Task: estimate the SevenNet-l3i5 (machine-learned potential) result for CuNi₂O₃ (C2/m) (-1.6% uniaxial strain parallel to [001]).
Answer: strain energy Es 1.395 meV per atom and σ (uniaxial, tension positive) -2.867 GPa

Q: What does DFT (PBE) give for Ba2Si (Fm-3m) (-1.5% biaxial strain in the (001) plane)?
A: The strain energy Es is 3.299 meV per atom and the direction-averaged in-plane stress σip (positive for tension) is -0.858 GPa.

Task: estimate the SevenNet-l3i5 (machine-learned potential) result for a sheet of TiTaS2Te2 (+1% biaxial strain in its plane).
Answer: strain energy Es 1.383 meV per atom and mean normal membrane stress (tension positive) 0.596 N/m

Q: What does DFT (PBEsol) give for YScN₂ (P4/mmm) (-1% uniaxial strain parallel to [110])?
A: The strain energy Es is 1.465 meV per atom and the σ (uniaxial, tension positive) is -3.578 GPa.